With HSE06 ΔSCF, we obtain for an N atom (bonded to 4 Si at 1.82 to 1.89 Å; 4.4 Å from the defect's centre; 1.7 Å into the amorphous Si3N4 from the interface) at an O vacancy (charge +2; 1.4 Å into the amorphous SiO2 from the interface) in a stack of SiO2 on Si3N4 (remark: atoms' shifts narrowly missed their lab check; one small model of the interface) a core-level N 1s binding-energy shift (relative to the same atom without the defect) of 2.44 eV.
With PBEsol ΔSCF on r2SCAN+rVV10 geometries, we obtain for an N atom (bonded to H and 2 C, and to Ru of the surface) of intact adsorbed HNEtMe on pristine RuAl(110) (coverage 1.00 × 10¹⁴ cm⁻²) (remark: not checked against measurements) a core-level N 1s binding-energy shift (relative to N bonded to H and 2 C in gaseous HNEtMe, after adding the adsorbate-free surface's work function) of 0.18 eV.
Calculations on an N atom (in C6H18HfN3; bonded to 2 C and Hf; accepting an H bond from N; one of 3 alike) of the adsorbed product of the step N-H* + HfCp(NMe2)3 → N-Hf(NMe2)3* + CpH on (0001) surface of β-Si<sub>3</sub>N<sub>4</sub> with NH<sub>2</sub> and NH coverages of 6.0 and 6.0 nm⁻² (coverage 0.67 × 10¹⁴ cm⁻²) with r2SCAN ΔSCF on r2SCAN+rVV10 geometries (remark: not checked against measurements; the product may have lower forms) yield a core-level N 1s binding-energy shift (relative to N bonded to 2 C and Hf in gaseous HfCp(NMe2)3) of -1.65 eV, an initial-state part of the N 1s shift (relative to N bonded to 2 C and Hf in gaseous HfCp(NMe2)3) of -0.88 eV and a final-state (screening) part of the N 1s shift (relative to N bonded to 2 C and Hf in gaseous HfCp(NMe2)3) of -0.77 eV.
With HSE06 ΔSCF on r2SCAN+rVV10 geometries, we obtain for an N atom (in a molecule with no bond to the surface; bonded to 2 N; accepting 2 H bonds from O) of intact adsorbed benzotriazole on α-cristobalite SiO2(101) with 4.9 single silanols per nm² (coverage 0.61 per nm²) (remark: not checked against measurements) a core-level N 1s binding-energy shift (relative to N bonded to 2 N in gaseous benzotriazole) of 0.16 eV.